Task: estimate the PBEsol result for the FePt2(110) surface [I4/mmm, #139] (9.6 Å slab).
Answer: mean distance to the nearest neighbour 2.584 Å, distance between the film's outermost nuclei 7.614 Å and shortest distance between two atoms 2.565 Å

Task: estimate the r²SCAN result for the PdNiTe(010) surface [Pnma, #62] (7.5 Å slab).
Answer: mean distance to the nearest neighbour 2.517 Å, distance between the film's outermost nuclei 6.416 Å and shortest distance between two atoms 2.451 Å

Task: estimate the r²SCAN result for the (101) surface of Ni5Ga4Al [P4/mmm] (8.5 Å film).
Answer: mean distance to the nearest neighbour 2.420 Å, distance between the film's outermost nuclei 7.753 Å and shortest distance between two atoms 2.353 Å

Task: estimate the r²SCAN result for the NaCdAs(001) surface [Pnma, #62] (4.0 Å slab).
Answer: mean distance to the nearest neighbour 2.728 Å, distance between the film's outermost nuclei 2.764 Å and shortest distance between two atoms 2.636 Å